{"formula": "one W atom on free-standing monolayer 1H-MoS2 with a vacancy of one Mo and three of its S neighbours (cut from the upper face)", "case": "where it lands from below", "xc": "r²SCAN+rVV10", "remark": "this method missed its lab check", "height above the sheet's mid-plane [Å]": -0.15}
{"formula": "one Co atom on free-standing monolayer 1H-NbS2 with one S vacancy in the upper face", "case": "at the transition state for passing through", "xc": "rev-vdW-DF2", "height above the sheet's mid-plane [Å]": -0.18, "Bader charge of Co [e]": 0.16, "Hirshfeld moment of Co [μB]": 0.28, "net spin moment [μB]": 0.44, "shortest Co-S distance [Å]": 2.22, "shortest Co-Nb distance [Å]": 2.33}
{"formula": "one Cr atom on free-standing monolayer 1H-WSe2 with two neighbouring Se vacancies in the upper face", "case": "where it lands from above", "xc": "r²SCAN+rVV10", "remark": "this method missed its lab check", "height above the sheet's mid-plane [Å]": 2.01}
{"formula": "one Rh atom on free-standing monolayer 1H-MoS2 with one S vacancy in the upper face, at 6% biaxial tension", "case": "at the transition state for passing through", "xc": "r²SCAN+rVV10", "height above the sheet's mid-plane [Å]": -0.62, "Bader charge of Rh [e]": -0.01, "Hirshfeld moment of Rh [μB]": 0.01, "net spin moment [μB]": 1, "shortest Rh-S distance [Å]": 2.22, "shortest Rh-Mo distance [Å]": 2.46}